Computed values

r2SCAN predicts that Ba2Cu2Sn in C2/c, #15 has an ε″ (interband, 0.5 eV) of 32, an ε″ (interband, 0.75 eV) of 47, an ε″ (interband, 1 eV) of 33, an ε″ (interband, 1.25 eV) of 30, an ε″ (interband, 1.5 eV) of 27 and an ε″ (interband, 2 eV) of 16.
r2SCAN gives Ti5WRu6 in Immm, #71 a volume-specific absorption cross-section σ_abs/V of a small sphere in H₂O (400–700 nm) of 6.3 μm²/μm³ and a volume-specific absorption cross-section σ_abs/V of a small sphere in H₂O (700–1350 nm) of 3.7 μm²/μm³.
r2SCAN gives Ni5PdGa2 in Pbam, #55 a magnetisation μ0M of 0.23 T and a spin polarization ratio at the Fermi level of -61 %.
r2SCAN predicts that Y3Mg3Ag2Zn in P-62m, #189 (remark: metallic, and in good metals electrons carry most of the heat) has a Pugh's ratio B/G of 2.48, a longitudinal sound velocity of 4.35 km s⁻¹, a S-wave velocity VS of 2.23 km s⁻¹, an average sound speed v_avg of 2.49 km s⁻¹, a characteristic Debye temperature Θ of 260 K and a minimum lattice thermal conductivity κ_min of 0.60 W/m-K.